Calculated properties

Crystal  Space group  Functional  Calculated E_gap with SO coupling [eV]
In2FePbO6  No. 146  r²SCAN+U  0.00
Sn2RhBaGe  No. 107  r2SCAN  0.00
Ir4NiTi5  No. 123  r2SCAN  0.00
Ga3Ta2Y4C3  No. 15  r2SCAN  0.00
Au3InBiSb  P21/m  r2SCAN  0.00
Pt7La3Si4  No. 12  r2SCAN  0.00
Ga3AuNa2  No. 8  r2SCAN  0.00
Na2I3Br6  C2/c  r²SCAN+rVV10  0.00